Calculated properties

## WO₂Cl₂* + BH₂* → WO₂Cl* + BH₂Cl* on W(110)
rev-vdW-DF2 results
remark: this method missed its lab check; a pose with a barely broken bond is lower; an earlier saddle may be higher
activation barrier from the separately adsorbed reactants: 0.55 eV

## two-atom system of uncharged Ni and Sb in free space, lowest-lying state found, central collision (b = 0), energy in the centre-of-mass frame
scalar-relativistic ωB97M-V results
remark: not checked against measurements
distance of closest approach (at 1000 eV): 0.623 Å
distance of closest approach (at 3000 eV): 0.4498 Å

## wurtzite ZnO alloyed with Na and Al at 16.7% and 16.7% of the cation sites, respectively, cell and ions relaxed to zero stress, single Zn₃₂Na₈Al₈O₄₈ SQS cell
r2SCAN+rVV10 results
mean Bader charge of Zn: 1.28 e
mean Bader charge of Na: 0.86 e
mean Bader charge of Al: 2.56 e
mean Bader charge of O: -1.42 e

## short-circuited NbN(111)/Zn₀.₆₇Mg₀.₃₃O(0001)/NbN(111) capacitor with a wurtzite film and N-terminated electrodes, 8 cation monolayers, zigzag-chain minority-cation order, rs-NbN epitaxially strained to the film, abrupt interfaces, single-domain state, values for the interface that P points away from
r2SCAN+rVV10 results
remark: not checked against measurements; an electrode reconstructed
distance from the film's outermost cations to the electrode's first plane: 2.89 Å
buckling of the electrode's first plane: 0.13 Å
Bader charge of the nearer half of the electrode: 2.47 e/nm²
mean Bader charge of the film's outermost O: -1.36 e
greatest height of the film's O beyond its outermost cations: 0.58 Å

## a-Al₂O₃ slab with 7.2 surface OH per nm², Hf(NO3)4 adsorbed, slab cell with a surface area of 1.11 nm²
ωB97M-V//r2SCAN+rVV10 results
remark: not checked against measurements; includes a surface proton's move; one patch of a glass that a learned potential made; the slab has a lower form
molecular adsorption energy (negative if bound): -2.39 eV

## interstitial O in amorphous Ga-Zn oxide (Ga:Zn = 1:2), at a site where it rests at charge 0 as a peroxide ion, with O bonded to Ga at 1.89 Å, Zn at 2.03 Å, and O bonded to Zn at 2.05 Å, Zn at 2.23 Å, Zn at 2.24 Å
HSE06 results
remark: a learned potential made the glass; not checked against measurements, and a related check on crystals missed; the RPA puts such levels lower in energy; one site in one model
transition level below conduction band (0/-2): 1.38 eV

## the gas-phase dissociative ionization e⁻ + VCp → V + Cp⁺ + 2 e⁻
PBE0-D3(BJ)//ωB97X-D3(BJ) results
remark: not checked against measurements; a ground state's spin is unsure
thermochemical threshold energy at 0 K: 12.16 eV

## α-quartz SiO2 in P3221, S on O's site next to interstitial O, charge -2, atom: Si with 3 O at 1.65 to 1.67 Å and 1 S at 1.97 Å, 2.0 Å from the defect
HSE06 ΔSCF on r2SCAN geometries results
remark: such values missed their lab check; the frozen core may make Si's shifts 10 to 20% too large
core-level Si 2p binding-energy shift (relative to the perfect crystal): -3.03 eV

## La₂O₃ (0001) (hexagonal, hydroxylated, 10.0 OH/nm²), reaction O-H* + HfCl4 → O-HfCl3* + HCl (first ligand exchange), lateral cell area of 1.20 nm²
HSE06-D3(BJ)//r2SCAN+rVV10 results
remark: r2SCAN+rVV10 missed its lab check on barriers; a higher saddle may lie on the way; a lower path may exist; other bonds change too; the saddle may be that of another motion
activation barrier (from the adsorbed state): 2.04 eV
transition-state energy (relative to the separated reactants): -2.23 eV
reverse barrier (from an intermediate): 2.03 eV

## O at a subsurface interstitial site of Si-terminated IrSi(011), axes b < a < c, the most weakly bound atom of an adsorbed layer of 5.1 O atoms/nm² (4 per cell), with the others left on the surface, most stable site 2.15 to 4.3 Å deep
rev-vdW-DF2 results
remark: this method missed its lab check on pure metals; the layer reconstructs the surface, and other reconstructions may be lower; a whole plane shifted sideways, so it may depend on the slab's size; metastable, as a structure with another adatom moved lies lower; reference state: metastable, as a structure with a displaced host atom lies lower
energy relative to O on the surface: 1.81 eV

## gaseous W(OH)4, name: tetrahydroxotungsten
ωB97M-V//ωB97X-D3(BJ) results
remark: not checked against measurements
vertical ionization energy: 7.40 eV
adiabatic ionization energy: 6.66 eV
adiabatic electron affinity: 0.81 eV
anion vertical detachment energy: 1.50 eV

## silicon, V_{Si} defect, charge -1, spin 1/2, about C2v symmetry, nucleus: Si with 4 Si at 2.36 to 2.37 Å, 6.12 Å from the atom with the most spin, mean of 2 alike
HSE06 results
remark: not the lowest state that a search found; the ground state is unsure; the isotropic part lacks core polarization
isotropic ²⁹Si hyperfine coupling a: -9.70 MHz
axial ²⁹Si hyperfine coupling b (A∥ = a + 2b): -1.80 MHz